unsupported 6-cation-layer (001) slab cleaved from ferroelectric o-Hf0.5Zr0.5O2 (Pca21), polar axis c, Hf and Zr in alternate planes, at +1.5% biaxial strain, bare, faces named by its polarization as cut | r²SCAN on r²SCAN+rVV10 geometries (remark: not checked against measurements; the film left that phase as it relaxed, and what it became depends on the search) | excess energy per surface area (mean of both faces, relative to the equally strained crystal): 1.614 J/m² | energy relative to the bulk monoclinic (P21/c) phase without strain: 527.5 meV per cation | vacuum level at the polarization's positive face minus that at its negative face: 0.00 eV